[HSE06 hybrid DFT] Ba3Fe2WO9 (P63mc): computed band gap = 3.58 eV
[HSE06 hybrid DFT] yttrium indium telluride YInTe2 (C2/m): computed band gap = 1.05 eV
[r2SCAN+U] Ba2MnPtO6 (P-3m1): computed band gap = 2.44 eV
[r2SCAN+rVV10] C17H14O8 (P-1): computed band gap = 1.69 eV
[r2SCAN meta-GGA] AgHfTeO6 (C2/c): computed band gap = 0.63 eV
[HSE06 hybrid DFT] potassium holmium yttrium selenide K3HoY2Se6 (C2/m) (remark: 4f levels left out): computed band gap = 2.75 eV
[r2SCAN+rVV10] indium tantalum selenide InTa3Se6 (P63/mcm): computed band gap = 0.00 eV
[r2SCAN meta-GGA] scandium manganese carbide Sc2Mn17C2 (C2/m): computed band gap = 0.00 eV
[HSE06 hybrid DFT] rubidium barium plutonium oxide Rb3Ba2PuO6 (C2/m): computed band gap = 3.05 eV
[r2SCAN+rVV10] HgIBr3 (C2/m): computed band gap = 0.00 eV
[HSE06 hybrid DFT] aluminum titanium oxide Al4TiO8 (C2/m): computed band gap = 4.17 eV
[HSE06 hybrid DFT] barium cadmium platinum oxide Ba3CdPtO6 (R-3c): computed band gap = 3.78 eV
[HSE06 hybrid DFT] potassium sodium mercury fluoride K3Na2HgF9 (P-3m1): computed band gap = 0.78 eV
[HSE06 hybrid DFT] C30H34Co2N4O8 (P-1): computed band gap = 3.72 eV
[HSE06 hybrid DFT] RbHBrF (Cm): computed band gap = 5.89 eV
[r2SCAN meta-GGA] Y4NiAl intermetallic (F-43m): computed band gap = 0.00 eV
[HSE06 hybrid DFT] radium yttrium cobalt oxide RaY2CoO5 (Immm): computed band gap = 3.53 eV
[HSE06 hybrid DFT] lithium ruthenium hydride Li2RuH6 (Immm): computed band gap = 2.16 eV
[HSE06 hybrid DFT] KCm(NH2)4 (C2/c): computed band gap = 3.77 eV
[r2SCAN meta-GGA] calcium magnesium nitride Ca8MgN4 (I4/m): computed band gap = 0.00 eV
[HSE06 hybrid DFT] praseodymium copper silicide PrCuSi (P63/mmc) (remark: 4f levels left out): computed band gap = 0.00 eV
[HSE06 hybrid DFT] cesium holmium yttrium selenide Cs2HoYSe4 (P2/m) (remark: 4f levels left out): computed band gap = 2.59 eV
[HSE06 hybrid DFT] Ca2ScUO6 (P21/c): computed band gap = 3.89 eV
[r2SCAN meta-GGA] calcium yttrium arsenide Ca3YAs3 (P213): computed band gap = 1.36 eV